Simulation summary

At the r2SCAN+rVV10 level, Ag4 cluster adsorbed on monolayer MoSe2 (most stable structure located, not reacted with the substrate) (remark: this method missed its lab check) shows an energy released per atom when isolated adatoms aggregate into the cluster (positive if exothermic) of 0.86 eV, an energy per metal atom referenced to the bulk phase of the metal of 1.46 eV, a mean adsorption energy per atom relative to free atoms (positive = exothermic) of 1.71 eV and an energy required to break up into separate 2- and 2-atom clusters on the surface of 1.35 eV.
According to HSE06, an iodine-for-arsenic substitution in Al4Sb3As in P-43m (chemically ordered alloy) (remark: a further charge may be stable) has a highest stable defect charge state of 2 e and a q_min (lowest stable charge state) of 0.00 e.
According to PBEsol ΔSCF on r2SCAN+rVV10 geometries, a C atom (in C11H24N3Zr; bonded to 3 H and N; one of 6 alike) of reacted ZrCp(NMe2)3 (turned into C11H24N3Zr (with H from the slab, on O)) on Si0.5Ge0.5(100) surface with OH bound to the Si atom and H to the Ge atom of each dimer, on alternating sides of the row (surface concentration Γ = 0.82 nm⁻²) (remark: not checked against measurements; one random arrangement of the alloy; other products may be lower) has a C 1s CLS w.r.t. C coordinated to 3 H and 1 N in the free CpZr(NMe2)3 molecule of -0.69 eV.
According to PBEsol on r2SCAN geometries, Mg migration by the vacancy mechanism in TaB2 in P6/mmm (on Ta's site, paired with a vacancy of Ta) (remark: not checked against measurements; a structure wasn't relaxed in its final electronic state) has a solute–vacancy binding energy (positive = attractive) of 0.01 eV.